Simulation summary

* LiCo2O4 in P2/m, neutral Li vacancy, 28-atom cell, from the pure elements: PBE defect formation energy 3.37 eV
* Ga4AlAsPSb3 in P1: PBE+D3 (remark: doubtful: it includes the strain energy of another functional's geometry) energy of mixing from Ga4AlAs2Sb3 and Ga4AlP2Sb3 in the Cm structure -0.515 meV/atom
* ScGaAlN₃ (010) in Imm2, 6.6 Å film: PBE surface energy 0.93 J/m2
* SnMgO₂ (010) in P2₁/m, 3.5 Å film: HSE06@PBE theoretical band gap 2.82 eV
* Ti₈N₅ in P4̄m2, C atom occupying a N lattice site (C_{N}) (site 2 of 4), 1 in 10: SevenNet-l3i5 (machine-learned potential) substitution energy 2.47 eV
* In₃Sn in I4/mmm: PET-OMAD-S (machine-learned potential) bulk modulus 44 GPa
* IrRu₂Fe₆Ni₃ in Cmmm: r2SCAN largest spin moment on one atom 3.085 μB
* L10 PdNi (110), 5.6 Å film: RPBE density of states within about 0.2 eV of the Fermi level 1.700 states/eV per atom, spin polarisation near the Fermi level -77.71 %, largest spin moment on one atom 0.966 μB
* Zr₂GeSiO₈ in I4̄, neutral O vacancy (V_{O}) (next to 1 Si), 24-atom cell: PBEsol largest shift of a host atom 0.215 Å
* HfO2 in P42/nmc, (100) surface, 8.9 Å film: PBE0@PBE electron affinity 1.05 eV; vs expt.: HfO2 (phase not stated): electron affinity 2.5 eV
* La2Al3In in Pmm2, Hg substituting for Al (next to 3 Al), 1 in 12: r2SCAN density of states within about 0.4 eV of the Fermi level 0.522 states/eV per atom
* Bi₃SbTe₆, neutral Bi antisite on the Te site (Bi_{Te}) (site 2 of 6) in a sheet, 20-atom cell: r2SCAN+rVV10 (remark: doubtful) work function 5.02 eV
* rock-salt SnTe, neutral Te vacancy (V_{Te}), 32-atom cell: HSEsol theoretical widest gap near the Fermi level 0.217 eV, theoretical gap between filled and empty levels 0.217 eV; vs expt.: undoped SnTe (Fm-3m): band gap 0.18 eV
* rock-salt MgO, N atom occupying an O lattice site (N_{O}), 1 in 16: PBEsol net spin moment of the cell 0.999 μB, largest spin moment on one atom 0.436 μB
* CsK₃Cl₄ in R3̄m: PBE hole mass (harmonic mean over directions) 1.857 m_e, shear modulus (Hill average) 8.36 GPa, Young's modulus (Hill average) 21.32 GPa, elastic constant C11 25.77 GPa, elastic constant C12 9.09 GPa
* Ba₂Sn (010) in Pnma, 8.3 Å film: PBEsol work function 2.73 eV